First-principles data

monoclinic Ca3 Gd10 S24 Zr3 (#10) by r2SCAN, with faces that a learned potential relaxed and DFT didn't → energy of formation of a 5 nm nanocrystal based on surface slabs optimised with an ML potential instead of DFT -1.984 eV per atom
In3GaSnSe3S (Pa-3) by r2SCAN+rVV10, with faces that a learned potential relaxed and DFT didn't → energy of formation of a 5 nm nanocrystal based on surface slabs optimised with an ML potential instead of DFT -0.458 eV per atom
cubic Cu3 Li3 P2 Se8 (#217) by r2SCAN+rVV10, with faces that a learned potential relaxed and DFT didn't → energy of formation of a 5 nm nanocrystal based on surface slabs optimised with an ML potential instead of DFT -0.412 eV per atom
LiHg2AlO4 (P2/c) by r2SCAN, with faces that a learned potential relaxed and DFT didn't → energy of formation of a 5 nm nanocrystal based on surface slabs optimised with an ML potential instead of DFT -1.496 eV per atom
hexagonal Al1 C2 Pb1 Ti4 (#194), face: (0 0 1) by r2SCAN, with faces that a learned potential relaxed and DFT didn't → energy of formation of a 5 nm nanocrystal based on surface slabs optimised with an ML potential instead of DFT -0.477 eV per atom
monoclinic Bi4 Ge1 S7 (#11) by vdW-DF-cx, with faces that a learned potential relaxed and DFT didn't → energy of formation of a 5 nm nanocrystal based on surface slabs optimised with an ML potential instead of DFT -0.299 eV per atom
tetragonal Ca1 Fe4 Si2 (#136) by r2SCAN, with faces that a learned potential relaxed and DFT didn't → energy of formation of a 5 nm nanocrystal based on surface slabs optimised with an ML potential instead of DFT 0.014 eV per atom
SnTa2O6 (P-1) by r2SCAN, with faces that a learned potential relaxed and DFT didn't → energy of formation of a 5 nm nanocrystal based on surface slabs optimised with an ML potential instead of DFT -2.597 eV per atom
rhombohedral Cs1 Hf2 O9 Y3 (#166) by r2SCAN+rVV10, with faces that a learned potential relaxed and DFT didn't → energy of formation of a 5 nm nanocrystal based on surface slabs optimised with an ML potential instead of DFT -3.523 eV per atom
ZnSb2O4 (Pnma) by r2SCAN+rVV10, with faces that a learned potential relaxed and DFT didn't → energy of formation of a 5 nm nanocrystal based on surface slabs optimised with an ML potential instead of DFT -1.418 eV per atom
cubic Cu4 Li1 Sn1 (#216), face: (1 0 0) by r2SCAN, with faces that a learned potential relaxed and DFT didn't → energy of formation of a 5 nm nanocrystal based on surface slabs optimised with an ML potential instead of DFT 0.051 eV per atom
tetragonal Fe5 Sb2 Si1 (#140) by r2SCAN, with faces that a learned potential relaxed and DFT didn't → energy of formation of a 5 nm nanocrystal based on surface slabs optimised with an ML potential instead of DFT 0.306 eV per atom
bonaccordite (Ni2FeO2(BO3)) by r2SCAN+U, with faces that a learned potential relaxed and DFT didn't → energy of formation of a 5 nm nanocrystal based on surface slabs optimised with an ML potential instead of DFT -1.678 eV per atom
MgCuP (Pnma) by r2SCAN+rVV10, with faces that a learned potential relaxed and DFT didn't → energy of formation of a 5 nm nanocrystal based on surface slabs optimised with an ML potential instead of DFT -0.396 eV per atom
monoclinic Ca1 K3 Mn4 O16 Sr1 Y3 (#11) by r2SCAN, with faces that a learned potential relaxed and DFT didn't → energy of formation of a 5 nm nanocrystal based on surface slabs optimised with an ML potential instead of DFT -2.603 eV per atom
HgIn2SnP4 (P-42m) by PBEsol, with faces that a learned potential relaxed and DFT didn't → energy of formation of a 5 nm nanocrystal based on surface slabs optimised with an ML potential instead of DFT 0.080 eV per atom
monoclinic Hg1 Se1 (#15) by PBEsol, with faces that a learned potential relaxed and DFT didn't → energy of formation of a 5 nm nanocrystal based on surface slabs optimised with an ML potential instead of DFT -0.106 eV per atom
tetragonal Ca1 Co2 Ru2 Si4 Sr1 Y2 (#99) by r2SCAN, with faces that a learned potential relaxed and DFT didn't → energy of formation of a 5 nm nanocrystal based on surface slabs optimised with an ML potential instead of DFT -0.488 eV per atom
tetragonal Fe4 Ni1 Te4 (#87) by r2SCAN, with faces that a learned potential relaxed and DFT didn't → energy of formation of a 5 nm nanocrystal based on surface slabs optimised with an ML potential instead of DFT -0.008 eV per atom
La3Al5O12 garnet by r2SCAN, with faces that a learned potential relaxed and DFT didn't → energy of formation of a 5 nm nanocrystal based on surface slabs optimised with an ML potential instead of DFT -3.341 eV per atom
tetragonal Co4 Nb1 Te4 (#87) by r2SCAN, with faces that a learned potential relaxed and DFT didn't → energy of formation of a 5 nm nanocrystal based on surface slabs optimised with an ML potential instead of DFT -0.058 eV per atom
tetragonal B2 H1 Mo1 Se1 Ti4 (#140), face: (0 0 1) by PBEsol, with faces that a learned potential relaxed and DFT didn't → energy of formation of a 5 nm nanocrystal based on surface slabs optimised with an ML potential instead of DFT -0.655 eV per atom
pyrochlore Gd2Zr2O7 by r2SCAN, with faces that a learned potential relaxed and DFT didn't → energy of formation of a 5 nm nanocrystal based on surface slabs optimised with an ML potential instead of DFT -3.592 eV per atom
monoclinic S24 Ta3 V10 (#8) by r2SCAN, with faces that a learned potential relaxed and DFT didn't → energy of formation of a 5 nm nanocrystal based on surface slabs optimised with an ML potential instead of DFT -1.043 eV per atom